When tetragonal AlN (space group P42/mnm) is calculated with PET-MAD-S 1.6 (machine-learned potential), the G_VRH is 103.6 GPa, the VRH-averaged elastic modulus E is 261.8 GPa, the elastic stiffness c11 is 266.2 GPa, the elastic stiffness c12 is 137.7 GPa, the elastic stiffness c13 is 117.4 GPa and the elastic stiffness c33 is 400.4 GPa. When AlN (P63mc) is measured, the shear modulus is 131 GPa (ceramic, average over several tests, plate impact tests) and the Young's modulus is 330 GPa (commercial ceramic).
When rhombohedral Al3Ga3PAs5 (space group R3) is calculated with PET-OMat-S (machine-learned potential), the G_VRH is 40.52 GPa, the VRH-averaged elastic modulus E is 100.4 GPa, the elastic stiffness c11 is 122.4 GPa, the elastic stiffness c12 is 41.19 GPa, the elastic stiffness c13 is 27.12 GPa and the elastic stiffness c33 is 141.1 GPa.